DFT results

triclinic AlGaSTeSe in #1, P1 site ordering, fraction of unlike pairs = 71% / HSE / calculated band gap 2.96 eV
monoclinic Ni7Fe3 in #12, (001) in-plane biaxial strain of +4.5%, no out-of-plane cell relaxation / HSE / calculated band gap 0.00 eV
monoclinic ZnCdCs4Ge2 in #12, -1.5% (001) biaxial strain / r²SCAN / calculated band gap 0.63 eV
orthorhombic GaIn3As2Sb2 in #25 / HSE / calculated band gap 0.19 eV
monoclinic InAg6Ni3Sb in #8 / PBEsol+DMFT / calculated band gap 0.00 eV
ilmenite-type zinc metatitanate in #148 / mBJ / calculated band gap 4.03 eV [experiment: band gap = 3.06 eV]
orthorhombic TaW3B4 in #38, +3% (100) biaxial strain / BEEF-vdW / calculated band gap 0.00 eV
Ce5P4S in Immm / HSE / calculated band gap 0.00 eV
monoclinic V3CrP4 in #6, constrained to the CrMn3P4 lattice / HSE / calculated band gap 0.00 eV
cubic YLiCs2I6 in #225, uniaxial strain ε = +2% along [110] / TASK / calculated band gap 4.33 eV
monoclinic GaB4AsSb4 in #8, -3.6% (001) biaxial strain / HSE / calculated band gap 0.00 eV
rhombohedral Sn4AgAu2 in #166, at 3 gigapascals / GGA-PBEsol / calculated band gap 0.00 eV
wurtzite indium nitride, strained +3.38% in shear between [1-100] and [11-20] / LDA / calculated band gap 0.00 eV [experiment: unstrained InN (P63mc): band gap = 0.67 eV]
orthorhombic ordered SnSe0.4Te0.6 in #71 / HSE / calculated band gap 0.00 eV
triclinic C4Br4S3 in #2, -0.75% (010) biaxial strain / r2SCAN+D3(BJ)-ATM / calculated band gap 1.52 eV
monoclinic NiCo2SrF8 in #10 / HISS (remark: not the ground state) / calculated band gap 6.25 eV
C7H9NO6S in P-1 / r2SCAN+D3(BJ) / calculated band gap 3.58 eV
orthorhombic Nb6TaZr in #38, strained +3.6% in shear between [001] and [010] / HSE / calculated band gap 0.00 eV
trigonal Sn2YLaSb2O12 in #157 / TPSS / calculated band gap 2.07 eV
monoclinic ReMoTaSe6 in #8, strained +0.75% in shear between [001] and [010] / r2SCAN+D3(BJ) / calculated band gap 0.61 eV
trigonal Ge2SnS3Se3 in #156 / HSE12s / calculated band gap 0.50 eV
orthorhombic ordered ZnS0.25Se0.75 in #25 / GW (G₀W₀@PBE) / calculated band gap 2.51 eV
monoclinic tin(IV) fluoride (SnF4) in #15, at 1 gigapascals / rVV10 / calculated band gap 2.75 eV
monoclinic Au2MgSiS2TeSe in #9 / HSE / calculated band gap 0.00 eV